With DD-PBE0 on HSE06 geometries, we obtain for a Mg dopant on a Hf site neighboring a C dopant on an O site in o-hafnium(IV) oxide (Pca21) (charge +1, spin 1/2, on the O site with 3 Hf at a mean 2.10 Å, about C1 symmetry, nucleus: O with 4 Hf at 2.09 to 2.29 Å, 2.59 Å from the atom with the most spin) (remark: the electron may be partly the host's own) a ¹⁷O isotropic hyperfine coupling constant of -9.13 MHz, an anisotropic ¹⁷O hyperfine coupling constant b (A∥ = a + 2b) of -3.36 MHz, a ¹⁷O CQ of -1.26 MHz and a site spin magnetisation (Voronoi-cell integration) of 0.025 electrons.
With HSE06, we obtain for Ir on Al's site in α-Al2O3 (R-3c) (charge -1, spin 1/2, about C1 symmetry, nucleus: O with 4 Al at 1.80 to 2.02 Å, 4.3 Å from the atom with the most spin) a ¹⁷O isotropic hyperfine coupling constant of -5.71 MHz, an anisotropic ¹⁷O hyperfine coupling constant b (A∥ = a + 2b) of -0.71 MHz, a site spin magnetisation (Voronoi-cell integration) of 0.004 electrons, a Ns↑ − Ns↓ in the atom's PAW sphere of 0.001 electrons and a p contribution to the site's PAW-sphere spin magnetisation of 0.003 electrons.
Calculations on a Ga vacancy neighboring an In dopant on a Ga site in beta-gallium sesquioxide (C2/m) (charge -2, spin 1/2, on the Ga site with 4 O at a mean 1.84 Å and the Ga site with 6 O at a mean 2.00 Å, about Cs symmetry, nucleus: O with 2 Ga at 1.97 to 1.98 Å, with the most spin) with PBEsol on HSE06 geometries yield a ¹⁷O isotropic hyperfine coupling constant of -26.2 MHz, an anisotropic ¹⁷O hyperfine coupling constant b (A∥ = a + 2b) of -108 MHz, a ¹⁷O CQ of -10.6 MHz and a site spin magnetisation (Voronoi-cell integration) of 0.749 electrons.
Calculations on an O vacancy neighboring a Ti dopant on a Zr site in m-zirconium(IV) oxide (charge -1, spin 1/2, on the O site with 3 Zr at a mean 2.09 Å, about C1 symmetry, nucleus: O with 2 Zr at 2.03 to 2.12 Å and 1 Ti at 2.04 Å, 2.04 Å from the atom with the most spin) with PBEsol on HSE06 geometries yield a ¹⁷O isotropic hyperfine coupling constant of 5.71 MHz, an anisotropic ¹⁷O hyperfine coupling constant b (A∥ = a + 2b) of -0.71 MHz and a site spin magnetisation (Voronoi-cell integration) of 0.012 electrons.
Calculations on Y on Ge's site in α-quartz GeO2 (P3121) (charge +2, spin 3/2, about C1 symmetry, nucleus: O with 1 Ge at 1.82 Å and 1 Y at 2.39 Å, 2.9 Å from the atom with the most spin) with PBEsol on HSE06 geometries (remark: a lower, rearranged state exists; a state with opposed spins is lower; the ground state is unsure) yield a ¹⁷O isotropic hyperfine coupling constant of -10.0 MHz, an anisotropic ¹⁷O hyperfine coupling constant b (A∥ = a + 2b) of -32.1 MHz, a ¹⁷O CQ of -8.54 MHz and a site spin magnetisation (Voronoi-cell integration) of 0.734 electrons.
With HSE06, we obtain for a Ga dopant on a Ti site neighboring a Ga dopant on a Ti site in rutile titanium(IV) oxide (P42/mnm) (charge -1, spin 1/2, about C2 symmetry, nucleus: O with 3 Ti at 1.94 to 2.00 Å, 2.74 Å from the atom with the most spin, mean of 4 alike) (remark: this charge is never the stable one) a ¹⁷O isotropic hyperfine coupling constant of -3.09 MHz, an anisotropic ¹⁷O hyperfine coupling constant b (A∥ = a + 2b) of -3.41 MHz, a ¹⁷O CQ of 1.86 MHz, an asymmetry of the EFG tensor of 0.68, a site spin magnetisation (Voronoi-cell integration) of 0.017 electrons and a Ns↑ − Ns↓ in the atom's PAW sphere of 0.001 electrons.
Calculations on an Y vacancy neighboring a Zr dopant on an Y site in cubic yttrium sesquioxide (charge -1, spin 1/2, on the Y site with 6 O at a mean 2.28 Å and the Y site with 6 O at a mean 2.28 Å, about C1 symmetry, nucleus: O with 4 Y at 2.26 to 2.32 Å, 2.79 Å from the atom with the most spin) with PBEsol on HSE06 geometries (remark: this charge is never the stable one) yield a ¹⁷O isotropic hyperfine coupling constant of -4.85 MHz, an anisotropic ¹⁷O hyperfine coupling constant b (A∥ = a + 2b) of -11.8 MHz, a ¹⁷O CQ of -1.61 MHz and a site spin magnetisation (Voronoi-cell integration) of 0.077 electrons.
With PBEsol on HSE06 geometries, we obtain for a Sn dopant on a Zn site neighboring a Cu dopant on a Zn site in wurtzite zinc monoxide (P63mc) (charge +2, spin 1/2, about C1 symmetry, nucleus: O with 1 Cu at 1.89 Å and 3 Zn at 1.95 to 2.01 Å, 1.89 Å from the atom with the most spin) a ¹⁷O isotropic hyperfine coupling constant of -12.9 MHz, an anisotropic ¹⁷O hyperfine coupling constant b (A∥ = a + 2b) of -16.3 MHz, a ¹⁷O CQ of -1.60 MHz and a site spin magnetisation (Voronoi-cell integration) of 0.099 electrons.